compound; space group; theory; remark; result
Hf3Pt5; P4/mmm; r2SCAN; metallic, and in good metals electrons carry most of the heat; "ratio of bulk to shear moduli (K/G) 2.85; longitudinal acoustic velocity 4.08 km/s; transverse elastic wave velocity vt 1.99 km/s; Debye sound velocity vD 2.24 km/s; characteristic Debye temperature Θ 257 K; glass limit of κ_lat 0.67 W m⁻¹ K⁻¹"
AcTh2GeN5; I4/mcm; r2SCAN; -; "mean Bader basin volume V_Bader of Ac 21.4 Å3; mean Bader basin volume V_Bader of Th 17.7 Å3; mean Bader basin volume V_Bader of Ge 9.0 Å3; mean Bader basin volume V_Bader of N 14.0 Å3"
Tl2PbTcBr8; P2/m; r2SCAN+rVV10 shifted to the HSE06 gap; -; "refractive index at 589 nm in a direction 43° from the a axis 2.56; refractive index along the b axis at 589 nm 2.84; 589 nm refractive index for polarization 41° off the c-axis 3.20"
Rh3Sn5Tb2; Cmc21; r2SCAN; -; "intraband plasma frequency 3.19 eV; Fermi-surface rms average of vF 4.49 ×10⁵ m/s; product of electrical resistivity ρ and carrier mean free path λ 23.2 ×10⁻¹⁶ Ω m²; minimum plasma energy ħω_p 1.45 eV; highest plasma frequency ωp in any direction 4.81 eV; ρλ along the most favorable axis 10.8 ×10⁻¹⁶ Ω m²"
ZrPtGa2; Cmcm; r2SCAN; -; formation energy per atom -0.86 eV atom⁻¹
K6O6Pu; R-3; r2SCAN+U; -; atomic volume 18.7 Å³/atom
AgCd2TeO6; P1; HSE06; -; "maximum absolute local magnetic moment on Ag (atomic-sphere integration) 0.50 Bohr magnetons; maximum absolute local magnetic moment on O (atomic-sphere integration) 0.13 Bohr magnetons"
Pd7W; I4/mmm; r2SCAN; -; "Pd–Pd nearest-neighbor distance 2.70 Å; shortest W–Pd distance 2.70 Å"
C6H12ClNO3; P21; r2SCAN+rVV10; -; formation energy per atom -0.48 eV atom⁻¹
O12OsPu3Rb2; P-1; r2SCAN+U; -; "mean Bader basin volume V_Bader of Rb 26.2 Å3; mean Bader basin volume V_Bader of Pu 15.2 Å3; mean Bader basin volume V_Bader of Os 9.5 Å3; mean Bader basin volume V_Bader of O 14.3 Å3"
CaRh2Al2; P4/nmm; r2SCAN; -; "intraband plasma frequency 3.78 eV; Fermi-surface rms average of vF 5.31 ×10⁵ m/s; product of electrical resistivity ρ and carrier mean free path λ 19.1 ×10⁻¹⁶ Ω m²; minimum plasma energy ħω_p 2.58 eV; highest plasma frequency ωp in any direction 4.25 eV; ρλ along the most favorable axis 15.3 ×10⁻¹⁶ Ω m²"
CoO5RaYb2; Immm; r2SCAN+U; -; atomic volume 13.7 Å³/atom